{"formula": "ScMgGe", "sg": "I4/mmm", "xc": "DFT (r2SCAN)", "theoretical density [g/cm3]": 4.00, "decomposition energy (negative if stable) [meV per atom]": -6, "atomization energy per atom [eV per atom]": 3.85, "DOS at the Fermi level [per eV per atom]": 0.32}
{"formula": "zinc-blende CdS", "sg": "F-43m", "xc": "r2SCAN+rVV10", "bulk modulus [GPa]": 63, "lab value": "CdS (greenockite, P63mc): bulk modulus = 62.7 GPa (single crystal, 298 K, adiabatic)"}
{"formula": "monoclinic CsVP2O7", "sg": "P21/c", "xc": "r2SCAN+U", "theoretical density [g/cm3]": 3.78, "decomposition energy (negative if stable) [meV per atom]": -43}
{"formula": "orthorhombic Fe6Rh2N", "sg": "Cmmm", "xc": "DFT (r2SCAN)", "volume per atom [Å^3/atom]": 12}
{"formula": "triclinic Cr7Se9Br3", "sg": "P1", "xc": "DFT (r2SCAN)", "theoretical density [g/cm3]": 5.15, "atomization energy per atom [eV per atom]": 3.55}
{"formula": "orthorhombic K2MnTe2", "sg": "Ibam", "xc": "a test of r2SCAN+rVV10's magnetic order (no splitting calculated)", "mean AM spin splitting at the HSE06 level [eV]": 0.000}
{"formula": "tetragonal Cu2In2TiS4", "sg": "P42/mcm", "xc": "r2SCAN+rVV10", "E_f [eV per atom]": -0.7}
{"formula": "cubic HfZn", "sg": "Pm-3m", "xc": "DFT (r2SCAN)", "bulk modulus [GPa]": 126}